Calculations on a vacuum-separated ZrO2 (100) slab containing 6 cation planes and constructed from the non-centrosymmetric orthorhombic structure (space group Pca2_1) (c as the polar axis, adsorbate-free 1×2 supercell of area 51 Å² containing 2 Sc_Zr and 1 V_O, dopants in the second cation layer from the surface) with one-shot HSE06 on r2SCAN+rVV10 orbitals and geometries (remark: not checked against measurements; includes a move of the O vacancy to the surface) yield a solution energy of Sc taking up bixbyite Sc2O3 and giving off monoclinic ZrO2 of 0.400 eV per Sc.